| formula | case | method | remark | Ga 2p core-level binding energy shift relative to the Ga average in the defect-free film [eV] |
|---|---|---|---|---|
| glassy InGaZnO4 | Ga atom (with a share of the trapped electrons; neighbours O at 1.92, 1.93, 1.95 and 2.02 Å; nearest metal Zn at 3.07 Å; 1.85 Å from the defect) at an O vacancy (charge 0; the missing O was bonded to 3 In and 1 Ga; nearest metals Ga at 1.8 Å, In at 2.0 Å, In at 2.3 Å, In at 2.6 Å and Ga at 3.6 Å) | HSE06 ΔSCF on r²SCAN geometries | not checked against measurements; a learned potential made the glass; it may ionize in a larger cell | -0.27 |